At the the study of doping limits (r2SCAN, against HSE06's band edges) level, monoclinic LiMg4InS6 in C2/m, monoclinic shows a p-type Fermi-level pinning energy above the valence-band maximum of 1.01 eV, an n-type doping limit below the conduction band minimum of 0.94 eV and a lesser of the p-type doping limit above EV and the n-type doping limit below EC of 0.94 eV. At the the study of doping limits (r2SCAN, against HSE06's band edges) level, CsGaSe2-mC64 in C2/c shows a p-type Fermi-level pinning energy above the valence-band maximum of -0.13 eV and an n-type doping limit below the conduction band minimum of 0.04 eV. According to the study of doping limits (r2SCAN, against HSE06's band edges), tetragonal ZnCN2 in P4122, tetragonal has a p-type Fermi-level pinning energy above the valence-band maximum of 0.69 eV and an n-type doping limit below the conduction band minimum of 0.07 eV. At the the study of doping limits (r2SCAN+rVV10, against HSE06's band edges) level, monoclinic SnGe2Si2 in C2/m, monoclinic shows a p-type Fermi-level pinning energy above the valence-band maximum of -1.91 eV and an n-type doping limit below the conduction band minimum of 0.04 eV. At the the study of doping limits (r2SCAN, against HSE06's band edges) level, K2TaNbO6 in Amm2 shows a p-type Fermi-level pinning energy above the valence-band maximum of 1.09 eV and an n-type doping limit below the conduction band minimum of -0.97 eV. According to the study of doping limits (r2SCAN, against HSE06's band edges), orthorhombic SrPbO3 in Pnma has a p-type Fermi-level pinning energy above the valence-band maximum of 1.07 eV and an n-type doping limit below the conduction band minimum of -1.23 eV. According to the study of doping limits (r2SCAN, against HSE06's band edges), orthorhombic InGa2Al3As6 in C222, orthorhombic has a p-type Fermi-level pinning energy above the valence-band maximum of -0.44 eV and an n-type doping limit below the conduction band minimum of -0.27 eV. According to the study of doping limits (r2SCAN, against HSE06's band edges), monoclinic SbO2F in C2/c, monoclinic has a p-type Fermi-level pinning energy above the valence-band maximum of 2.03 eV and an n-type doping limit below the conduction band minimum of 0.56 eV. At the the study of doping limits (r2SCAN, against HSE06's band edges) level, monoclinic CuP15 in P21, monoclinic shows a p-type Fermi-level pinning energy above the valence-band maximum of 0.86 eV, an n-type doping limit below the conduction band minimum of 0.68 eV and a lesser of the p-type doping limit above EV and the n-type doping limit below EC of 0.68 eV. According to the study of doping limits (r2SCAN+rVV10, against HSE06's band edges), Li2SnSe3 in Cmc21 has a p-type Fermi-level pinning energy above the valence-band maximum of 0.91 eV. According to the study of doping limits (r2SCAN+rVV10, against HSE06's band edges), orthorhombic Ca2PbSnSe4 in Imm2, orthorhombic has a p-type Fermi-level pinning energy above the valence-band maximum of -0.89 eV and an n-type doping limit below the conduction band minimum of 0.50 eV. At the the study of doping limits (r2SCAN+rVV10, against HSE06's band edges) level, trigonal Ga2SiS2 in P-3m1, trigonal shows a p-type Fermi-level pinning energy above the valence-band maximum of -0.87 eV and an n-type doping limit below the conduction band minimum of 0.80 eV. According to the study of doping limits (r2SCAN, against HSE06's band edges), cubic B3P in Pa-3, cubic has a p-type Fermi-level pinning energy above the valence-band maximum of 0.22 eV and an n-type doping limit below the conduction band minimum of -0.70 eV. At the the study of doping limits (r2SCAN+rVV10, against HSE06's band edges) level, triclinic NaMoSeS in P-1, triclinic shows a p-type Fermi-level pinning energy above the valence-band maximum of -0.88 eV and an n-type doping limit below the conduction band minimum of 0.88 eV. According to the study of doping limits (r2SCAN, against HSE06's band edges), cubic RaSnO3 in Pm-3m, cubic has a p-type Fermi-level pinning energy above the valence-band maximum of 0.92 eV and an n-type doping limit below the conduction band minimum of -2.08 eV. According to the study of doping limits (r2SCAN+rVV10, against HSE06's band edges), trigonal Ga5AlSb5As in P3m1, trigonal has a p-type Fermi-level pinning energy above the valence-band maximum of -1.05 eV and an n-type doping limit below the conduction band minimum of -0.37 eV. At the the study of doping limits (r2SCAN, against HSE06's band edges) level, KIn6As5Te2 in P-4m2 shows a p-type Fermi-level pinning energy above the valence-band maximum of 0.05 eV and an n-type doping limit below the conduction band minimum of -0.97 eV. At the the study of doping limits (r2SCAN, against HSE06's band edges) level, monoclinic AgGaGe2O6 in C2/c, monoclinic shows a p-type Fermi-level pinning energy above the valence-band maximum of 1.01 eV. At the the study of doping limits (r2SCAN+rVV10, against HSE06's band edges) level, SiTe2 in I-42d shows a p-type Fermi-level pinning energy above the valence-band maximum of -0.50 eV. At the the study of doping limits (r2SCAN, against HSE06's band edges) level, rutile GeO2 in P42/mnm shows a p-type Fermi-level pinning energy above the valence-band maximum of 0.51 eV. According to the study of doping limits (r2SCAN, against HSE06's band edges), CsScTe2 in R-3m has a p-type Fermi-level pinning energy above the valence-band maximum of -0.52 eV and an n-type doping limit below the conduction band minimum of -0.04 eV. According to the study of doping limits (r2SCAN, against HSE06's band edges), orthorhombic Cd2TeS in Pmc21, orthorhombic has a p-type Fermi-level pinning energy above the valence-band maximum of -0.41 eV and an n-type doping limit below the conduction band minimum of -0.83 eV. At the the study of doping limits (r2SCAN+rVV10, against HSE06's band edges) level, monoclinic InSbO4 in P21/c, monoclinic shows a p-type Fermi-level pinning energy above the valence-band maximum of 1.69 eV and an n-type doping limit below the conduction band minimum of -1.27 eV. At the the study of doping limits (r2SCAN, against HSE06's band edges) level, monoclinic CdZnP4 in P21/c, monoclinic shows a p-type Fermi-level pinning energy above the valence-band maximum of -0.62 eV and an n-type doping limit below the conduction band minimum of -0.34 eV. According to the study of doping limits (r2SCAN, against HSE06's band edges), rhombohedral YAuO2 in R-3m, rhombohedral has a p-type Fermi-level pinning energy above the valence-band maximum of -0.52 eV and an n-type doping limit below the conduction band minimum of 1.65 eV. According to the study of doping limits (r2SCAN+rVV10, against HSE06's band edges), monoclinic Cs2NdDySe2S2 in Pm, monoclinic has a p-type Fermi-level pinning energy above the valence-band maximum of -0.28 eV, an n-type doping limit below the conduction band minimum of -0.95 eV and a max(n-type doping limit below CBM, p-type doping limit above VBM) of -0.28 eV. According to the study of doping limits (r2SCAN+rVV10, against HSE06's band edges), rhombohedral W3MoAs8Te8 in R3m, rhombohedral has a p-type Fermi-level pinning energy above the valence-band maximum of -0.65 eV and an n-type doping limit below the conduction band minimum of 0.36 eV. According to the study of doping limits (r2SCAN+rVV10, against HSE06's band edges), orthorhombic Mg4TeSe3 in Pmn21, orthorhombic has a p-type Fermi-level pinning energy above the valence-band maximum of -0.11 eV, an n-type doping limit below the conduction band minimum of -0.51 eV and a max(n-type doping limit below CBM, p-type doping limit above VBM) of -0.11 eV. At the the study of doping limits (r2SCAN, against HSE06's band edges) level, rhombohedral YZnAsO in R-3m, rhombohedral shows a p-type Fermi-level pinning energy above the valence-band maximum of -0.96 eV and an n-type doping limit below the conduction band minimum of 0.60 eV. At the the study of doping limits (r2SCAN, against HSE06's band edges) level, tetragonal Ga2SeO6 in P42/mnm, tetragonal shows a p-type Fermi-level pinning energy above the valence-band maximum of 0.56 eV, an n-type doping limit below the conduction band minimum of -0.28 eV and a lesser of the p-type doping limit above EV and the n-type doping limit below EC of -0.28 eV. According to the study of doping limits (r2SCAN, against HSE06's band edges), tetragonal Pr2TcO5 in I4/m, tetragonal has a p-type Fermi-level pinning energy above the valence-band maximum of 1.27 eV and an n-type doping limit below the conduction band minimum of -1.19 eV. At the the study of doping limits (r2SCAN, against HSE06's band edges) level, Ruddlesden-Popper Ba2ZrO4 in I4/mmm, tetragonal shows a p-type Fermi-level pinning energy above the valence-band maximum of 0.86 eV and an n-type doping limit below the conduction band minimum of -0.45 eV.